Simulation summary

We ran PET-OMAD-S (machine-learned potential) on Y2HfB6 in R-3m, No. 166 and found that its atomic volume is 11 Å³ per atom. We ran DFT-LDA on TaRhRu2 in P4/mmm and found that its atomic volume is 14 Å³ per atom.